monoclinic ZrO$_{2}$, N–Ta defect pair (N$_{\mathrm{O}}$–Ta$_{\mathrm{Zr}}$), defect charge -1, O site with CN = 4, C1 point symmetry
functional: PBEsol at r2SCAN's lattice
N–Ta bond length at the defect: 2.061 angstrom